GGA-PBEsol predicts that Zr3Au2In in P4/mmm has a product of resistivity and electron mean free path in the ab plane of 8.533 10⁻¹⁶ Ω m², a ρλ product along [001] of 15.58 10⁻¹⁶ Ω m², a Hill-averaged Poisson ratio of 0.328, a longitudinal sound velocity vl (polycrystalline) of 4.187 km s⁻¹, a speed of sound (shear waves, polycrystal) of 2.117 km s⁻¹ and an elastic-constant Debye temperature TD of 261.4 K.